Simulation summary

* AlO4P in P4_2/mnm: DFT (r2SCAN) (remark: without LO-TO splitting) highest zone-center phonon 1292 cm-1